DFT results

Compound & System & Theory & Remark & ¹⁷O NMR quadrupolar coupling parameter C_Q [MHz] & Asymmetry parameter of the nuclear quadrupole interaction \\
\hline
InGaZnO$_4$ in a low-density amorphous state at 4.75 g/cm³ & O atom (bonded to 2 In and 1 Ga; 3.78 Å from the defect) at interstitial H (charge -1; as H on metal; nearest metals In at 1.7 Å, Zn at 2.8 Å, Ga at 3.6 Å and Ga at 3.8 Å) & DFT-r2SCAN & such values missed their lab check; a learned potential made the glass; usually not the lowest form at this charge & 4.56 & 0.80 \\